At the RPBE//rev-vdW-DF2 level, surface-bound SiCl₃N(CH₃)₂ on silicon-terminated NbSi₂(101̄2) (remark: the same calculation in rev-vdW-DF2 missed its lab check) shows an E_ads (negative if bound) of 0.39 eV and a formation energy referenced to gas-phase CH₄, NH₃, SiH₄, HCl and H₂ of 0.20 eV.
At the r²SCAN on HSE06 geometries level, a vacancy of N in wurtzite GaN (space group P63mc) (charge +2, spin 1/2, about C3v symmetry, nucleus: Ga with 4 N at 1.94 to 1.95 Å, 3.25 Å from the atom with the most spin) (remark: this charge is never the stable one; rough, as it's sensitive to the k-mesh; the isotropic part lacks core polarization; in a test radical the isotropic part was over 25% off the all-electron value) shows a ⁶⁹Ga isotropic hyperfine coupling of 24.8 MHz and a Ga-69 dipolar hyperfine constant A_dip (A∥ = A_iso + 2A_dip) of 0.86 MHz.
At the HSE06 ΔSCF on r²SCAN geometries level, the N-N pair (Nᵢ–Nᵢ) in 4H-SiC (space group P6₃mc, no. 186) (4H polytype, charge 0, on the C site with 4 Si at 1.89 Å, atom: N with 2 C at 1.46 to 1.53 Å and 1 Si at 1.65 Å, part of the defect) (remark: such values missed their lab check) shows a N 1s BE shift referenced to the nitrogen-on-carbon defect with charge +1 of -1.52 eV.
At the r2SCAN level, an O atom (bonded to 3 In; 3.00 Å from the defect) at an O vacancy (charge +2; the missing O was bonded to 3 In; nearest metals In at 2.3 Å, In at 2.6 Å, In at 2.6 Å, Zn at 2.9 Å and In at 2.9 Å) in amorphous In-Ga-Zn-O (In:Ga:Zn = 5:1:3) (remark: not checked against measurements; a learned potential made the glass; without the cell's charged background, about 0.2 eV higher per unit of positive charge; with the core hole its sign may differ) shows an initial-state O 1s core-level shift (CLS) from the mean O binding energy in the defect-free film of 0.29 eV and a defect-induced initial-state shift in the O 1s binding energy of the same atom of 0.32 eV.
At the r2SCAN level, GaN with 8.33% cation-site La doping in the layered-hexagonal (h-BN-type) phase, layers held planar (Ga₄₄La₄N₄₈ SQS supercell, one configuration, coherent with wurtzite (0001) at -3% biaxial strain) (remark: the same calculation in HSE06 missed its lab check) shows a calculated electronic band gap (counting any defect levels) of 1.42 eV.
According to scalar-relativistic r²SCAN, a free pair of neutral strontium and cesium atoms (lowest of the calculated electronic states) has an energy spacing of the two most stable electronic configurations identified at an interatomic distance of 3.25 Å of 0.38 eV, an energy spacing of the two most stable electronic configurations identified at an interatomic distance of 3.5 Å of 0.22 eV, an energy spacing of the two most stable electronic configurations identified at an interatomic distance of 3.75 Å of 0.02 eV, an energy spacing of the two most stable electronic configurations identified at an interatomic distance of 4 Å of 0.16 eV and an energy spacing of the two most stable electronic configurations identified at an interatomic distance of 4.4 Å of 0.39 eV.
According to r²SCAN ΔSCF on r²SCAN+rVV10 geometries, an F atom (bonded to Si of the surface; one of 2 alike) of reacted WF6 (split into F4W (on N and Si) and 2 × F (on Si)) on pristine (0001) facet of β-phase Si₃N₄ (adsorbate coverage of 0.67 per nm²) (remark: not checked against measurements; the surface is metastable, as it has a lower form; other products may be lower) has a F 1s core-electron binding energy shift (ΔCEBE) relative to F bound to W in an isolated WF₆ molecule of -1.67 eV, an initial-state component of the F 1s binding energy shift with respect to F bound to W in gaseous WF₆ of -1.17 eV and a final-state term of ΔBE(F 1s) vs. gas-phase WF₆ (reference F bonded to W) of -0.50 eV.
According to LAK on r²SCAN geometries, a Zn atom (bonded to 4 O at 1.89 to 2.14 Å) in amorphous In-Ga-Zn oxide (In:Ga:Zn = 4:2:3) (defect-free, quenched sample 1) (remark: such values missed their lab check; a learned potential made the glass) has a nuclear quadrupole coupling constant C_Q of ⁶⁷Zn of 30.5 MHz.
According to PBEsol on rescaled r²SCAN geometries, one additional H atom incorporated in an amorphous Pd₇₈Cu₆Si₁₆ matrix (avg. over cells, lowest-energy site occupancy 1/2, equilibrium with H₂ (ideal gas)) (remark: the same calculation in r2SCAN missed its lab check on diffusion barriers; leaves out a cell whose lowest site has an imaginary mode; a learned potential made the glass) has a log₁₀ P (gas pressure P in bar) at 25 °C of -9.4, a log₁₀ P (gas pressure P in bar) at 100 °C of -6.2 and a log₁₀ P (gas pressure P in bar) at 400 °C of -0.5.
According to r²SCAN-D4/SMD//B3LYP-D4, Si-Si scission by HF₂⁻(aq) (Si model cluster: Si(SiH₃)₂(OH)-SiH₃) (1 further explicit water, etchant at 1 mol/L, associative path) (remark: this method missed its lab check; with so few waters the separated reactants lie too high, so the etchant seems too reactive) has a G(reactant complex) − G(separated reactants) at 25 °C of 9.2 kJ/mol, a Gibbs free energy of the first transition state (Si-F bond formation) relative to the separated reactants at 25 °C of 50.1 kJ/mol, a free energy of intermediate 1 (adduct) at 25 °C with respect to the separated reactants of 35.4 kJ/mol, a G_rel of intermediate 2 after bond scission and attachment of a new group to the center (25 °C, reference: separated reactants) of 57.2 kJ/mol and a ΔG of the product complex vs. separated reactants (25 °C) of -84.3 kJ/mol.
At the PBE0-D3(BJ)//ωB97X-D3(BJ) level, gaseous SbCl3(PH3) (name: trichloro(phosphine)antimony) (remark: not checked against measurements; DFT may falsely share the charge between the ion's pieces) shows an adiabatic IP (cation fragments into a weakly bound complex) of 8.85 eV.
At the LDA level, rock-salt MgO with 8 Be for Mg in 16 formula units (one quasi-random cell, stress-free, space group P1, pseudocubic axes a ≤ b ≤ c) (remark: not checked against measurements; the rock-salt cell is probably only metastable; includes local shifts around the defects) shows an average Mg polar off-centering along a of 0.041 Å, a mean polar off-centring of magnesium along the b axis of 0.001 Å, a mean polar displacement Δ_Mg along c of 0.090 Å and an ionic polarisation using formal charges of 70.3 μC cm⁻².